Crystal & Space group & Case & Theory & Remark & γ$_{surf}$ [J m⁻²] \\
\hline
tetragonal CaRhSiN & P4/nmm, No. 129 & (100) face, 3.9 Å slab & r²SCAN+D3(BJ) & - & 1.62 \\
triclinic LuMoO$_4$Cl & P$\bar{1}$, No. 2 & (010) face, 11.9 Å slab & r²SCAN & - & 0.48 \\
Pt5Al & Cmmm & (010) surface, 5.8 Å film & GGA-PBEsol & - & 2.01 \\
tetragonal ScAgTe$_2$ & P$\bar{4}$2$_1$m, No. 113 & (100) face, 13.4 Å slab & r²SCAN & - & 0.41 \\
rhombohedral BiGaO$_3$ & R$\bar{3}$, No. 148 & (11$\bar{2}$0) face, 10.3 Å slab & r²SCAN & - & 0.68 \\
rhombohedral MgCdZn$_3$Te$_5$ & R3m, No. 160 & (11$\bar{2}$0) face, 8.8 Å slab & PET-OMat-S+D3(BJ) (machine-learned potential) & - & 0.41 \\
cubic MnNiSn & F$\bar{4}$3m, No. 216 & (110) face, 10.2 Å slab & r²SCAN+rVV10 & - & 1.53 \\
tetragonal VCo$_4$Al$_5$ & P4/mmm, No. 123 & (110) face, 7.9 Å slab & SevenNet-0 (machine-learned potential) & - & 2.04 \\
tetragonal Ni$_6$SbTe$_2$ & I4mm, No. 107 & (100) face, 7.5 Å slab & HSE & doubtful: it includes the strain energy of another functional's geometry & 1.07 \\
tetragonal ScAlGe & P4/nmm, No. 129 & (100) face, 11.6 Å slab & r²SCAN+SOC & - & 1.22 \\
cubic YScZnIn & F$\bar{4}$3m, No. 216 & (110) face, 7.5 Å slab & MS1 & doubtful: it includes the strain energy of another functional's geometry & 1.10 \\
hexagonal Nb$_4$AlC$_2$As & P$\bar{6}$m2, No. 187 & (11$\bar{2}$0) face, 4.8 Å slab & HSE & doubtful: it includes the strain energy of another functional's geometry & 2.50 \\